According to DFT-r2SCAN, a native P interstitial (Pᵢ) in GaP (charge -1, C2 symmetry, local vibrational mode: the 4th highest of 4 found about its light atoms, in a phonon gap) has a displacement angle θ relative to ⟨110⟩ (defect P) of 12 deg.